Calculated properties

According to PET-OMat-S (machine-learned potential), As2 K3 Na2 Rb1 (P3m1, trigonal) (uniaxial [112̄0] strain of -1%) (remark: without LO-TO splitting) has a highest zone-center phonon frequency of 158 cm⁻¹. According to PET-OMat-S+D3(BJ) (machine-learned potential), Bi1 I1 Te1 (P3m1, trigonal) has a volume of 37.4 Å³ per atom. At the GAM level, C1 Ga1 Ta1 Ti1 (P3̄m1, trigonal) shows a density of states within about 0.2 eV of the Fermi level of 0.273 states/eV per atom. At the GGA-PBEsol level, F2 H1 Na3 (Immm, orthorhombic) (uniaxial [001] strain of +0.8%) shows a static dielectric constant of 6.5.